DFT results

Within DFT-HSE06, neutral Pt on the Ga site in NbPt6Ga (P4/mmm) (32-atom supercell) is found to have an electronic DOS in a window of about ±0.4 eV centered on the Fermi energy of 0.380 states/eV per atom.
Within DFT-PBEsol, substitutional Ni on the Cu site in NpCu2Ge2 (I4/mmm) (1/10 substitution) (remark: doubtful) is found to have an electronic DOS in a window of about ±0.4 eV centered on the Fermi energy of 1.461 states/eV per atom, a spin polarization near E_F of 80.06 % and a M_tot per cell of 19.06 μ_B.
A neutral Pd vacancy in Ba4PtPdBr2 (P2/m) (32-atom supercell) was studied in DFT (LDA), where its electronic DOS in a window of about ±0.4 eV centered on the Fermi energy equals 0.537 states/eV per atom.
Within DFT-PBEsol, ordered CoAl1.5Ga0.5 (Pn-3m) is found to have an electronic DOS in a window of about ±0.4 eV centered on the Fermi energy of 0.602 states/eV per atom and an E_mix (ref. CoAl2 and CoGa2, both Fm-3m) of -5.960 meV/atom.
LaAu2ZnGa (F222) was studied in r2SCAN+SOC, where its electronic DOS in a window of about ±0.4 eV centered on the Fermi energy equals 0.556 states/eV per atom.
Within DFT-r2SCAN, substitutional Zr on the Eu site (site 3 of 3) in monoclinic Eu2O3 (1/12 substitution) is found to have an electronic DOS in a window of about ±0.4 eV centered on the Fermi energy of 0.500 states/eV per atom, a spin polarization near E_F of 100 %, a M_tot per cell of 67 μ_B and a maximum atom-resolved spin moment of 6.106 μ_B.
Within DFT-r2SCAN, MnFe11Pt4Pd2Ni2 (I4mm) is found to have an electronic DOS in a window of about ±0.4 eV centered on the Fermi energy of 0.632 states/eV per atom, a spin polarization near E_F of -56.73 % and a maximum atom-resolved spin moment of 3.688 μ_B.
Mg substituting for Ca (site 1 of 2) in Ca2Al3Si4 (P21) (1 in 8) was studied in DFT-PBEsol, where its electronic DOS in a window of about ±0.4 eV centered on the Fermi energy equals 0.363 states/eV per atom.
A neutral Cu vacancy (next to 3 Ag, 2 Au and 3 Sn) in Au4AgCu2Sn5 (P3m1) (36-atom supercell) was studied in DFT-HSE06, where its electronic DOS in a window of about ±0.4 eV centered on the Fermi energy equals 0.334 states/eV per atom.
Within DFT-r2SCAN, ScPd2In2 (P-3m1) is found to have an electronic DOS in a window of about ±0.4 eV centered on the Fermi energy of 0.344 states/eV per atom.
FeTeS (P2/m) was studied in mBEEF, where its electronic DOS in a window of about ±0.4 eV centered on the Fermi energy equals 0.553 states/eV per atom.
Within DFT (LDA), alpha-SnO is found to have an electronic DOS in a window of about ±0.4 eV centered on the Fermi energy of 0.055 states/eV per atom.
TiTa6W5 (Immm) was studied in r2SCAN+SOC, where its electronic DOS in a window of about ±0.4 eV centered on the Fermi energy equals 0.862 states/eV per atom.
Substitutional K on the La site in CaLaSe2 (P4/mmm) (25% K-doped) was studied in LDA (VWN), where its electronic DOS in a window of about ±0.4 eV centered on the Fermi energy equals 0.316 states/eV per atom.
Within DFT-r2SCAN, Zr substituting for Ca in Ca2PdCuP2 (P-6m2) (1 in 18) (remark: doubtful) is found to have an electronic DOS in a window of about ±0.4 eV centered on the Fermi energy of 0.243 states/eV per atom.
Neutral Ge on the Pd site (site 2 of 3) in ordered SrPd2Ge1.5Si0.5 (P-4m2) (30-atom supercell) was studied in TM, where its electronic DOS in a window of about ±0.4 eV centered on the Fermi energy equals 0.449 states/eV per atom.